First-principles data

We ran HSE06 hybrid DFT on Cs3SO4Cl (P-43m) and found that its calculated E_g^dir is 5.329 eV.
When CaIn3 (Pm-3m) is calculated with MACE-MPA-0 (machine-learned potential), the Hill shear modulus is 18.09 GPa, the polycrystalline Young's modulus (Hill) is 45.20 GPa, the second-order elastic constant C11 is 50.32 GPa, the second-order elastic constant C12 is 19.94 GPa, the second-order elastic constant C44 is 20.32 GPa and the Poisson's ratio (Voigt–Reuss–Hill average) is 0.249.
When Hf3SSe2Te3 (P3m1) (-1.6% biaxial strain in the (0001) plane) is calculated with rev-vdW-DF2, the density of electronic states g(E) within roughly 0.2 eV on either side of the Fermi level is 0.259 states/eV per atom, the strain energy is 5.405 meV per atom and the mean in-plane normal stress in the tension-positive convention is -2.037 GPa.
We ran GGA-PBEsol on Ti4CoHg3 (P4/mmm) (remark: doubtful: two programs disagree under PBEsol) and found that its electron spin polarization in an energy window around E_F is 8.58 % and its maximum spin magnetic moment on a single atom is 0.745 μ_B.
When SrHgIn3 (I4mm) is calculated with GGA-PBEsol, the formation enthalpy is -0.37 eV atom⁻¹.
When Ti3IrCo2 (P-3m1) (+1% uniaxial strain along [1-100]) is calculated with GGA-PBEsol, the calculated band gap E_g is 0.00 eV.
We ran r2SCAN meta-GGA on SrCaRu2O6 (P4/mmm) and found that its atomic volume is 12.0 A^3/atom.
We ran GGA-PBEsol on Zr3InN (Pm-3m) (-1% uniaxial strain along [001]) and found that its σ (uniaxial, tension positive) is 0.241 GPa.
We ran BEEF-vdW on Pd7Pb (Fm-3m) (at 4 GPa) and found that its density of electronic states g(E) within roughly 0.2 eV on either side of the Fermi level is 1.309 states/eV per atom.
We ran SG4 on MgTaBi (P4/nmm) (remark: without LO-TO splitting) and found that its top zone-centre optical mode is 240 1/cm.
When Sn2ZrS4Te2 (P-3m1) (at 4 GPa) is calculated with rev-vdW-DF2, the calculated band gap E_g is 0.00 eV.
We ran r2SCAN meta-GGA on Ca3LaPd4 (P4/mmm) and found that its formation enthalpy is -0.71 eV atom⁻¹.
We ran PET-OMAD-S (machine-learned potential) on BaIn2 (P6/mmm) and found that its Hill shear modulus is 16.33 GPa, its polycrystalline Young's modulus (Hill) is 40.95 GPa, its Poisson's ratio (Voigt–Reuss–Hill average) is 0.254, its longitudinal sound velocity v_l (polycrystalline) is 2.838 km/s, its polycrystalline shear wave velocity is 1.631 km/s and its Debye temperature (elastic) is 168.0 K.
We ran rVV10 on C30H10F6N2O4S2 (P21/c) (at 4 GPa) (remark: doubtful: the cell isn't fully relaxed) and found that its calculated band gap E_g is 0.49 eV.
When NbCuCo (P63/mmc) is calculated with HSE06 hybrid DFT, the atomic volume is 13.1 A^3/atom.
When Y6AsBi3Sb2 (C2) (-1.5% uniaxial strain along [100]) is calculated with r2SCAN meta-GGA, the distance from Sb to its farthest first-shell neighbor is 3.156 angstrom and the mean transverse normal strain is 0.430 %.
We ran MACE-MPA-0 (machine-learned potential) on MgGe2O5 (Cmcm) and found that its bulk elastic modulus is 157 GPa.
When Cu2CdPbS3Te (Cm) is calculated with GGA-PBEsol, the formation enthalpy is -0.26 eV atom⁻¹.
We ran r2SCAN+rVV10 on benzene I (C6H6) (+2.25% biaxial strain in the (010) plane, other dimensions held) and found that its electron effective mass m* is 1.76 m_e.
We ran HSE06 hybrid DFT on BaFeS2O8 (P-3m1) (+1.5% uniaxial strain along [0001]) and found that its calculated band gap E_g is 3.84 eV.
When La2Al2Pb3Ge (P3m1) (+1.6% uniaxial strain along [11-20]) is calculated with SG4, the calculated band gap E_g is 0.00 eV.
We ran MACE-MPA-0 (machine-learned potential) on Ga4Al3NP6 (R3m) and found that its second-order elastic constant C44 is 38.62 GPa, its Poisson's ratio (Voigt–Reuss–Hill average) is 0.307, its empirically predicted hardness H_V is 6.013 GPa, its longitudinal sound velocity v_l (polycrystalline) is 6.455 km/s, its polycrystalline shear wave velocity is 3.407 km/s and its Debye temperature (elastic) is 422.4 K.
We ran HSE06 hybrid DFT on K2AgAuSe2 (P-6m2) and found that its second-order elastic constant C44 is 11.93 GPa, its Poisson's ratio (Voigt–Reuss–Hill average) is 0.296, its longitudinal sound velocity v_l (polycrystalline) is 3.116 km/s, its polycrystalline shear wave velocity is 1.676 km/s and its Debye temperature (elastic) is 183.7 K.
We ran rSCAN on BeMg3S2Se2 (R3m) (-0.75% biaxial strain in the (10-10) plane) and found that its orientationally averaged effective hole mass (harmonic average) is 0.667 m_e.
We ran HSE06 hybrid DFT on L10 TiIr (-2.4% uniaxial strain along [001], other dimensions held) and found that its density of electronic states g(E) within roughly 0.2 eV on either side of the Fermi level is 0.603 states/eV per atom, its mean Fermi velocity ⟨v_F⟩ is 5.606 10⁵ m/s and its σ (uniaxial, tension positive) is -9.196 GPa.
We ran GGA-PBEsol on Ta7Si (I4/mmm) and found that its density of electronic states g(E) within roughly 0.2 eV on either side of the Fermi level is 1.019 states/eV per atom.
When Cd5S4Se (I4/m) (-1% uniaxial strain along [001]) is calculated with HSE03, the calculated E_g^dir is 1.170 eV and the median of the optical transition energies is 5.177 eV.
We ran PBE0-1/3 on Ag2MnWO6 (R3) and found that its calculated band gap E_g is 4.01 eV.
When MgAl10O16 (R3m) (+1.6% uniaxial strain along [1-100], other dimensions held) is calculated with LMBJ, the calculated E_g^dir is 6.734 eV.
When La2SiBr2 (R-3m) is calculated with rVV10, the electron effective mass m* is 0.34 m_e.
When Ta3Cr5 (Cmmm) is calculated with HSE06 hybrid DFT, the density of electronic states g(E) within roughly 0.2 eV on either side of the Fermi level is 0.463 states/eV per atom.
We ran r2SCAN meta-GGA on Sc3CoAl3Ge2 (P-62m) and found that its calculated band gap E_g is 0.00 eV.